First-principles data

Within PET-OMat-S (machine-learned potential), Y2ZnN (space group Cmcm, no. 63) is found to have an E_form of -1.01 eV per atom.
Within vdW-DF2, CsZnP (space group P-6m2) (-2.4% uniaxial strain along [1-100]) is found to have a theoretical minimum vertical band gap of 0.490 eV.